{"formula": "CoSi₂(111) without adsorbates, its outer trilayer consisting of one Co plane between two Si planes", "case": "surface Co atom (bonded to 7 Si, and to Cl of the adsorbate; 0.5 Å below the adsorbate-free surface's top heavy atom; one of 2 alike) beside intact adsorbed MoCl5, surface coverage 0.91 nm⁻²", "xc": "r2SCAN on r2SCAN+rVV10 geometries", "remark": "at best metastable, as a reacted form is lower", "Co Bader charge (ground state) [e]": -0.80, "q_Bader(Co) with the core hole (hole charge included) [e]": -0.54}